Calculated properties

Formula, Symmetry, System, Functional, Result
K₂ReCl₄F₂, "I4/mmm, #139", -, r2SCAN + spin-orbit coupling, μ_orb of Re (spins ∥ c) -0.113 μB; μ_orb of Cl (spins ∥ c) 0.015 μB; μ_orb of F (spins ∥ c) -0.005 μB; Re orbital moment for magnetization along [1 1̄ 0] -0.152 μB; Cl orbital moment for magnetization along [1 1̄ 0] 0.006 μB; F orbital moment for magnetization along [1 1̄ 0] 0.014 μB
TiMnIrAl intermetallic, "I4̄m2, #119", 193Ir Mössbauer effect, DFT (r2SCAN), nuclear quadrupole splitting of Ir -0.14 mm/s; electric field gradient Vzz at Ir -0.91 ×10²¹ V/m²; Ir-site field-gradient asymmetry parameter 0.00
V₂MoRu₃ intermetallic, "P4/mmm, #123", -, r2SCAN + spin-orbit coupling, magnetic anisotropy constant K 0.093 MJ/m³; E_MCA 0.024 meV per magnetic atom
Mg3Si4O10(OH)2, P-1, at 300 K, r2SCAN+rVV10, four-phonon percentage of the total scattering rate of heat-carrying phonons 4; off-diagonal contribution to lattice thermal conductivity in percent 3
bismuth iron oxide BiFeO, "P2/c, #13", -, r2SCAN+rVV10, magnitude of the Fe spin magnetic moment with spin-orbit coupling 3.26 μB
Y₇Ir₃ intermetallic, "P6₃mc, #186", 193Ir Mössbauer effect, DFT (r2SCAN), nuclear quadrupole splitting of Ir 3.32 mm/s; electric field gradient Vzz at Ir 20.3 ×10²¹ V/m²; Ir-site field-gradient asymmetry parameter 0.60
yttrium iron palladium germanide YFePdGe₂, "I4̄m2, #119", -, DFT (r2SCAN), Néel temperature 329 K; mean-field critical temperature 471 K; Weiss temperature -80 K; energy width of the spin-wave spectrum 135 meV; spin-wave velocity vsw (maximum) 40 km/s
titanium indium antimonide Ti₆InSb, "Pm3̄, #200", -, DFT (r2SCAN), Weiss temperature 336 K